uncovered (111) face of palladium, surface Pd atom (bonded to 9 Pd, and to 2 C of the adsorbate; 0.1 Å above the adsorbate-free surface's top heavy atom; one of 2 alike) beside intact adsorbed pyridine, adsorbate coverage of 0.95 per nm² / r2SCAN+rVV10 / minimum Pd–Pd bond length 2.70 Å / maximum bond distance r_max(Pd–Pd) 2.95 Å / surface–adsorbate Pd–C bond length 2.21 Å